[Stillinger-Weber (force field)] ordered CdS0.4Se0.6 (Cm): cell volume per atom = 26.5 Å3/atom
[r²SCAN] β-magnesium molybdate (C2/m), substitutional chromium impurity at the magnesium site (CrMg) (site 1 of 2), 1 out of 4: cell spin magnetic moment = 4 Bohr magnetons, largest single-site spin moment (m_max) = 3.104 Bohr magnetons
[r²SCAN] yttrium fluoroselenide (YSeF) (P63/mmc): a = 3.978 Å, c = 8.009 Å
[r2SCAN-L] Cu3Al (P3m1), substitutional gallium impurity at the aluminum site (GaAl) (site 1 of 2), with 25% gallium (remark: doubtful: the k-mesh, or the interpolation on it, may be too coarse): mean density of states in a window of roughly ±0.4 eV centred on E_F = 0.297 states/eV per atom
[HSE06] (100)-oriented BaHgAsF surface (P4/nmm), d_slab = 6.7 Å: EA = 3.06 eV
[HSE06] Li2NiO3 (C2/m), (010) surface, 12.6 Å film: largest single-site spin moment (m_max) = 1.030 Bohr magnetons
[HSE06] TlOCl, Br substituting for Cl in a sheet, 1 in 8: a = 3.691 Å, length of lattice vector b = 4.187 Å, geometric thickness (center to center of the outermost atoms) = 5.941 Å, average distance from the impurity site to the 2 nearest atoms = 2.717 Å, areal strain based on area per atom = 0.230 %
[HSE06] Sc2Ru3In (Cmmm), neutral scandium vacancy (VSc), 24-atom simulation cell: mean density of states in a window of roughly ±0.4 eV centred on E_F = 0.503 states/eV per atom